Computed values

crystal	space group	system	functional	result
ZnMg3O4	P3m1, #156	(11-20) biaxial strain, ε_∥ = +3%, ε_⊥ = 0	rigid-ion Morse (force field)	energy relative to the unstrained cell 16.59 meV/atom; mean in-plane stress, positive in tension 6.994 GPa
SnGeSb2Te5	Cm	+2% biaxial strain in the (010) plane	PET-OMat-S (machine-learned potential)	energy relative to the unstrained cell 4.464 meV/atom; mean in-plane stress, positive in tension 0.970 GPa
ZnNaP	P4/nmm, #129	-1.5% strain applied along the [001] axis	PBE+D3	energy relative to the unstrained cell 1.350 meV/atom; uniaxial stress, positive in tension -1.365 GPa
rutile titanium(IV) oxide	-	(001) biaxial strain, ε_∥ = +2.4%, ε_⊥ = 0	DFT-PBE	energy relative to the unstrained cell 14.74 meV/atom; mean in-plane stress, positive in tension 8.674 GPa
GeSi3	R3m, #160	(0001) biaxial strain, ε_∥ = +2%, ε_⊥ = 0	DFT (LDA)	energy relative to the unstrained cell 11.21 meV/atom; mean in-plane stress, positive in tension 4.285 GPa
Cd4BeSe2Te3	Cm, #8	+2% strain applied along the [001] axis	DFT (r2SCAN)	energy relative to the unstrained cell 1.167 meV/atom; uniaxial stress, positive in tension 0.680 GPa
WMoS4	P-6m2	+2% biaxial strain in the (0001) plane	DFT (LDA)	energy relative to the unstrained cell 12.10 meV/atom; mean in-plane stress, positive in tension 5.765 GPa
GaIn6PAs6	Imm2, #44	under +1.2% shear between [010] and [001]	SevenNet-0+D3(BJ) (machine-learned potential)	energy relative to the unstrained cell 0.275 meV/atom; shear stress 0.270 GPa